DFT results

| Crystal | System | Method | Remark | Result |
|---|---|---|---|---|
| amorphous InGaZnO4 of low density (5.24 g/cm³) | In atom (with a share of the trapped electrons; neighbours O at 2.09, 2.10, 2.30 and 2.31 Å; nearest metal In at 2.74 Å; 2.71 Å from the defect) at interstitial H (charge -1; as a hydroxyl; nearest metals Zn at 2.5 Å, In at 2.7 Å, In at 2.7 Å, Zn at 3.1 Å and In at 3.3 Å) | HSE06 on r2SCAN geometries | such values missed their lab check, which had only other elements; a learned potential made the glass; it may ionize in a larger cell; metals trap two of the electrons, and in HSE06 such forms are almost never as stable as charge +1; includes a lasting rearrangement of the glass | ¹¹⁵In nuclear quadrupole coupling constant (C_Q) -330 MHz; electric-field-gradient (EFG) asymmetry η 0.61 |
| amorphous form of In₂O₃ | In atom (bonded to 6 O at 2.13 to 2.29 Å) (the lower in coupling of 2 such), pristine, quenched model 4 | r²SCAN | such values missed their lab check, which had only other elements; a learned potential made the glass | ¹¹⁵In nuclear quadrupole coupling constant (C_Q) 129 MHz; electric-field-gradient (EFG) asymmetry η 0.88 |
| amorphous In-Zn oxide (In:Zn = 5:1) | In atom (bonded to 6 O; 2.71 Å from the defect) at interstitial H (charge -1; as a hydroxyl; nearest metals In at 2.5 Å, In at 2.6 Å, In at 2.6 Å, In at 2.7 Å and In at 3.0 Å) | HSE06 on r2SCAN geometries | such values missed their lab check, which had only other elements; a learned potential made the glass; it may ionize in a larger cell; metals trap two of the electrons, and in HSE06 such forms are almost never as stable as charge +1; includes a lasting rearrangement of the glass | ¹¹⁵In nuclear quadrupole coupling constant (C_Q) -336 MHz |
| amorphous In-Ga-Zn oxide (In:Ga:Zn = 4:1:1) | In atom (bonded to 6 O at 2.08 to 2.37 Å), defect-free, quenched sample 2 | LAK on r2SCAN geometries | such values missed their lab check, which had only other elements; a learned potential made the glass; the sign means little, as η is near 1 | ¹¹⁵In nuclear quadrupole coupling constant (C_Q) 238 MHz |